formula; space group; system; experiment; functional; remark; calculated band gap [eV]
ordered MgSn0.5Si0.5N2; No. 7; -; -; HSE06@PBE; -; 3.6
ordered NiGe0.5Si0.5; No. 26; (010) face, 17.2-Å-thick slab; -; LDA; -; 0.0
calcium copper aluminum antimonide (CaCuAlSb2); No. 156; (11-20) face, 6.6-Å-thick slab; -; PBEsol; doubtful: the gap is so narrow that the bands may be crossed or inverted; 0.1
w-BN; No. 186; -; BN (hexagonal, P63/mmc): band gap 5.95 eV; GLLB-SC; -; 7.7
indium gallium selenide (In5GaSe6); -; two-dimensional (2D) nanosheet; -; PBE0@PBE; -; 3.1
Zr2Ag intermetallic; -; (001)-cut slab, around 12 angstroms thick, outermost zirconium swapped out for titanium; -; WC; -; 0.0
SnPbSe2Te; No. 160; two-dimensional (2D) nanosheet, 2 ML; -; optB86b-vdW; -; 0.0
ordered Zn0.25Cd0.75Se0.5S0.25Te0.25; No. 6; -; -; PBEsol+D3(BJ); -; 0.3